Formula, Symmetry, System, Functional, Remark, Result
Bi2InSbS2Te4, "Pm, #6", "nanosheet, number of layers: 3", r²SCAN+D4, doubtful, VBM depth below vacuum 4.97 eV
RbLi2H3, P-3m1, "Cd substituting for Li, 1 in 8", PBE, -, ΔE_sub 1.83 eV
W3MoS4Te4, P3m1, "neutral Te vacancy (site 2 of 4), 36-atom cell, from the pure elements", PBE, doubtful: it includes the strain energy of another functional's geometry, E_f 1.20 eV
In2Ga2P2SbAs, "Cm, #8", -, PBEsol, -, average distance from Sb to its 4 nearest neighbors 2.694 Å; average distance from As to its 4 nearest neighbors 2.566 Å
Ga4N3P, "P3m1, #156", "neutral gallium-on-phosphorus antisite (Ga_P), supercell size: 32 atoms", PBE, -, N(E) within ~0.4 eV of EF 0.054 states/eV per atom
Cd3AlGaSnO8, "Cm, #8", -, MACE-MPA-0 (machine-learned potential), -, mean atomic volume 13.0 A^3/atom
CaB2SnO6, R-3, -, PBEsol, -, formation energy per atom -2.51 eV/atom
InGa3Al2As2Sb4, "C2, #5", -, MACE-MPA-0 (machine-learned potential), -, formation energy per atom 0.03 eV/atom